Computed values

According to r²SCAN, SrMn$_2$As$_2$ (#164) (at the lattice parameters of SrMn$_2$P$_2$) (remark: doubtful: it relaxed to a cell whose proportions differ from the given one's by over 8%) has a net magnetization of 1.93 μB per atom.

According to PBE0, Al$_2$CrN$_3$ (#12) has a net magnetization of 0.00 μB per atom.

According to BEEF-vdW, rhombohedral LaFeO$_3$ has a net magnetization of 0.69 μB per atom. When LaFeO3 (orthorhombic perovskite, Pnma) is measured, the saturation moment per atom is 0.0088 μB (single crystal, in a saturating field, weak ferromagnetic moment of canted antiferromagnet, bulk).

At the r²SCAN level, La$_2$TiTe (#166) (at the lattice parameters of La$_2$IrTe) shows a net magnetization of 0.55 μB per atom.